CaMnRhP$_{2}$ in I$\bar{4}$m2, tetragonal, neutral $\mathrm{Va_{Rh}}$, 25-atom cell, from the pure elements
functional: r2SCAN
formation energy: 1.94 eV

HfZr$_{5}$NbN$_{7}$ in R3m, rhombohedral, neutral $\mathrm{Hf_{Zr}}$ (site 4 of 5), 42-atom cell, from the pure elements
functional: r2SCAN+SOC
remark: doubtful: it includes the strain energy of another functional's geometry
formation energy: 0.09 eV

La$_{4}$Ni$_{3}$Sb$_{8}$ in Fmm2, orthorhombic, neutral $\mathrm{Va_{Sb}}$ (site 2 of 3), 30-atom cell, from the pure elements
functional: BEEF-vdW
remark: doubtful: it includes the strain energy of another functional's geometry
formation energy: 1.07 eV

Hf$_{2}$Zr$_{2}$Se$_{5}$Te$_{3}$ in P3m1, trigonal, neutral $\mathrm{Va_{Se}}$ (site 5 of 5), 36-atom cell, from the pure elements
functional: rev-vdW-DF2
formation energy: 3.77 eV

Ti$_{2}$Zr$_{2}$MoC$_{5}$ in R3m, rhombohedral, neutral $\mathrm{Va_{C}}$ (site 5 of 5), 40-atom cell, from the pure elements
functional: r2SCAN
formation energy: 0.15 eV

MgMo4Ir5 in P4/mmm, neutral Ir vacancy (site 3 of 3), 40-atom cell, from the pure elements
functional: PBEsol
remark: doubtful
formation energy: 3.58 eV

Ba$_{2}$ZnGa$_{3}$Al$_{4}$ in P$\bar{4}$m2, tetragonal, neutral $\mathrm{Al_{Ga}}$ (4-fold site), 30-atom cell, from the pure elements
functional: HSE06
remark: doubtful: it includes the strain energy of another functional's geometry
formation energy: 0.24 eV

Al2B5N7 in Cm, neutral B vacancy (site 2 of 3), 42-atom cell, from the pure elements
functional: MACE-MPA-0 (machine-learned potential)
remark: doubtful: it includes the strain energy of another functional's geometry
formation energy: 6.39 eV

Ti$_{2}$WAl in Fm$\bar{3}$m, cubic, neutral $\mathrm{Al_{W}}$, 32-atom cell, from the pure elements
functional: PBEsol
remark: doubtful
formation energy: -1.19 eV

Cu$_{2}$PtC$_{6}$N$_{8}$H$_{6}$ in P$\bar{3}$m1, trigonal, neutral $\mathrm{C_{Cu}}$, 69-atom cell, from the pure elements
functional: r2SCAN+D3(BJ)
formation energy: 8.43 eV

InAlPAs in Pmm2, orthorhombic, neutral $\mathrm{Va_{Al}}$ (next to 4 As), 32-atom cell, from the pure elements
functional: r2SCAN
formation energy: 4.46 eV

TaSn2Se6, neutral Se vacancy (next to 3 Sn) in a sheet, 27-atom cell, from the pure elements
functional: HSE06
remark: doubtful: it includes the strain energy of another functional's geometry
formation energy: 0.73 eV

CsNa$_{2}$H$_{2}$F in Immm, orthorhombic, neutral $\mathrm{Va_{F}}$, 30-atom cell, from the pure elements
functional: HSE06
remark: doubtful: it includes the strain energy of another functional's geometry
formation energy: 6.19 eV

Cr$_{4}$AlTe$_{8}$ in F$\bar{4}$3m, cubic, neutral $\mathrm{Va_{Te}}$ (3-fold site), 26-atom cell, from the pure elements
functional: HSE06
remark: doubtful: it includes the strain energy of another functional's geometry
formation energy: 1.17 eV

Cd$_{6}$ZnS$_{2}$Se$_{5}$ in R3m, rhombohedral, neutral $\mathrm{Va_{Cd}}$ (site 1 of 6), 42-atom cell, from the pure elements
functional: r2SCAN
formation energy: 3.78 eV

TaCo4Ag in F-43m, neutral Ag-on-Ta antisite, 24-atom cell, from the pure elements
functional: SevenNet-0 (machine-learned potential)
formation energy: 1.38 eV

InSb$_{3}$SeTe$_{5}$ in R3m, rhombohedral, neutral $\mathrm{Se_{Te}}$ (site 4 of 5), 40-atom cell, from the pure elements
functional: r2SCAN+D3(BJ)
formation energy: -0.17 eV

Ni$_{6}$InSn in P$\bar{6}$m2, hexagonal, neutral $\mathrm{B_{i}}$, 24-atom cell, from the pure elements
functional: vdW-DF2
remark: doubtful: it includes the strain energy of another functional's geometry
formation energy: 0.62 eV

Ti$_{6}$Rh$_{7}$Al$_{16}$ in Fm$\bar{3}$m, cubic, neutral $\mathrm{Va_{Al}}$ (9-fold site), 29-atom cell, from the pure elements
functional: LDA
remark: doubtful: it includes the strain energy of another functional's geometry
formation energy: 3.09 eV

Ta2W2S3Se5 in P3m1, neutral S-on-W antisite (site 2 of 2), 36-atom cell, from the pure elements
functional: r2SCAN
remark: doubtful: it includes the strain energy of another functional's geometry
formation energy: 4.87 eV

Sc$_{3}$Pt$_{7}$Si$_{4}$ in P$\bar{1}$, triclinic, neutral $\mathrm{Va_{Pt}}$ (next to 5 Pt, 4 Sc and 3 Si), 28-atom cell, from the pure elements
functional: r2SCAN-L
remark: doubtful: it includes the strain energy of another functional's geometry
formation energy: 1.76 eV

Ba$_{3}$Hf$_{2}$MnO$_{9}$ in P$\bar{3}$m1, trigonal, neutral $\mathrm{Va_{Ba}}$ (site 2 of 2), 30-atom cell, from the pure elements
functional: r2SCAN
remark: doubtful: it includes the strain energy of another functional's geometry
formation energy: 9.78 eV

Ir$_{3}$Cu in P4/mmm, tetragonal, neutral $\mathrm{Va_{Cu}}$, 32-atom cell, Cu-rich
functional: PBEsol
formation energy: 1.84 eV

AgCu$_{2}$ in I4/mmm, tetragonal, neutral $\mathrm{Va_{Ag}}$, 27-atom cell, Cu-rich
functional: HSE06
remark: doubtful: it includes the strain energy of another functional's geometry
formation energy: 0.99 eV

AgCuFe$_{2}$O$_{4}$ in P$\bar{6}$m2, hexagonal, neutral $\mathrm{Ag_{Fe}}$, 32-atom cell, from the pure elements
functional: r2SCAN
formation energy: 4.48 eV

Ba$_{2}$YAuO$_{6}$ in Fm$\bar{3}$m, cubic, neutral $\mathrm{Va_{Y}}$, 40-atom cell, from the pure elements
functional: r2SCAN+rVV10
formation energy: 13.45 eV

In$_{3}$Al$_{5}$PAs$_{7}$ in Pm, monoclinic, neutral $\mathrm{As_{In}}$ (site 2 of 3), 32-atom cell, from the pure elements
functional: r2SCAN
formation energy: 2.05 eV

Ga$_{2}$Al$_{2}$P$_{3}$As in C2, monoclinic, neutral $\mathrm{Va_{Al}}$, 32-atom cell, from the pure elements
functional: PBEsol
formation energy: 4.42 eV

Nb$_{6}$WIr in Amm2, orthorhombic, neutral $\mathrm{H_{i}}$, 32-atom cell, from the pure elements
functional: PET-MAD-S 1.6 (machine-learned potential)
formation energy: -0.23 eV

RhPd2In4 in I4/mmm, neutral In-on-Rh antisite, 28-atom cell, from the pure elements
functional: optB88-vdW
remark: doubtful: it includes the strain energy of another functional's geometry
formation energy: 2.38 eV

Ga$_{8}$N$_{3}$P$_{3}$Sb$_{2}$ in Pm, monoclinic, neutral $\mathrm{Li_{i}}$, 32-atom cell, from the pure elements
functional: LDA
remark: doubtful: it includes the strain energy of another functional's geometry
formation energy: -1.00 eV

In$_{3}$Ga$_{3}$P$_{2}$Sb$_{4}$ in Cm, monoclinic, neutral $\mathrm{Sb_{Ga}}$ (next to 2 P and 2 Sb), 36-atom cell, from the pure elements
functional: PET-OMAD-S (machine-learned potential)
formation energy: 0.92 eV